DFT results

CdYKTe3 (Cmcm)
functional: r²SCAN+rVV10
magnetic moment: 0.00 μB per atom

NiIr5 (P-6m2)
functional: r²SCAN+rVV10
remark: the magnetic order is undecided
magnetic moment: 0.00 μB per atom

GeCl2 (P21/c)
functional: optB86b-vdW
magnetic moment: 0.00 μB per atom

ordered Sn0.5Ge0.5F2 (P21)
functional: optB86b-vdW
magnetic moment: 0.00 μB per atom

NbRbCl6 (F-43m)
functional: r²SCAN+rVV10
magnetic moment: 0.00 μB per atom

Mn2VB4 (Immm)
functional: r²SCAN
magnetic moment: 0.65 μB per atom

TaSi2 (Cmcm)
functional: r²SCAN+rVV10
magnetic moment: 0.00 μB per atom

MgCa5P4 (Pnma)
functional: r²SCAN+rVV10
magnetic moment: 0.00 μB per atom

Bi4Nb (P4/mcc)
functional: r²SCAN+rVV10
magnetic moment: 0.00 μB per atom

Lu3Ru3SiAs2 (P-62m)
functional: r²SCAN
magnetic moment: 0.00 μB per atom

ReLuB2 (Pnma)
functional: r²SCAN
magnetic moment: 0.00 μB per atom

Fe3CrO8H4 (R3m)
functional: r²SCAN+rVV10
magnetic moment: 0.12 μB per atom

Zn2In2N3F (Pmc21)
functional: r²SCAN+rVV10
magnetic moment: 0.00 μB per atom

LaAg5 (F-43m)
functional: r²SCAN
magnetic moment: 0.00 μB per atom

LiTa2N3 (Immm)
functional: r²SCAN
magnetic moment: 0.00 μB per atom

Al5Lu3C6 (P31m)
functional: r²SCAN+rVV10
magnetic moment: 0.00 μB per atom

TlSr3N (Pm-3m)
functional: r²SCAN
magnetic moment: 0.00 μB per atom

Be2CuFe (P4/mmm)
functional: r²SCAN
magnetic moment: 0.00 μB per atom

BiAgSBr2 (Cmcm)
functional: r²SCAN+rVV10
magnetic moment: 0.00 μB per atom

Th2N2ClF (R3m)
functional: r²SCAN
magnetic moment: 0.00 μB per atom

URb4O5 (I4)
functional: r²SCAN
magnetic moment: 0.00 μB per atom

BaNaSe (P4/nmm)
functional: r²SCAN
magnetic moment: 0.00 μB per atom

La2Ca3Ge3 (P63/mcm)
functional: PBE
magnetic moment: 0.00 μB per atom

RhSeCl (C2/m)
functional: r²SCAN+rVV10
magnetic moment: 0.00 μB per atom